Within HSE06 hybrid DFT, FePdPt<sub>2</sub> in P4/mmm, tetragonal is found to have a bulk modulus of 227 GPa.